Simulation summary

According to r2SCAN, GaAlO3 (R-3) (remark: doubtful: it includes the strain energy of another functional's geometry) has a relative energy vs. R32 ordering of -3.772 meV atom⁻¹.